Computed values

We ran r²SCAN on orthorhombic In4SeS (space group Amm2) (+1% biaxial strain parallel to (001)) and found that its volume is 26.2 Å³/atom.
When tetragonal Rb2LiAuH6 (space group I4/mmm) (-1% axial strain in the [100] direction) is calculated with r²SCAN, the volume is 15.8 Å³/atom.
We ran PET-OMat-S (machine-learned potential) on V5CuSi2 (space group P-4m2) and found that its volume is 12.9 Å³/atom.
When half-Heusler TiPtGe (-0.75% axial strain in the [110] direction) is calculated with rSCAN, the volume is 17.5 Å³/atom.
When rhombohedral Ge7Si6C3 (space group R3m) (at p = 12 GPa) is calculated with r²SCAN, the volume is 15.8 Å³/atom.
We ran LAK on rock-salt BaO (space group Fm-3m) and found that its volume is 22.0 Å³/atom.
We ran r²SCAN on trigonal NbW4Si3C8 (space group P3m1) and found that its volume is 12.1 Å³/atom.
We ran r²SCAN on trigonal Cs3Rb3Bi2 (space group P3m1) (+0.8% biaxial strain parallel to (0001)) and found that its volume is 55.9 Å³/atom.
When tetragonal Nb5MnPt4 (space group P4/mmm) is calculated with HSE, the volume is 15.7 Å³/atom.
When rhombohedral Sc4Se3Te3 (space group R-3m) (-0.75% biaxial strain parallel to (0001)) is calculated with rev-vdW-DF2, the volume is 26.3 Å³/atom.
We ran r²SCAN on rhombohedral Pb4Sn4SeTe7 (space group R3m) and found that its volume is 32.9 Å³/atom.
When triclinic C8H26Al2N4 (space group P-1) (at p = 6 GPa) is calculated with SevenNet-0+D3(BJ) (machine-learned potential), the volume is 6.5 Å³/atom.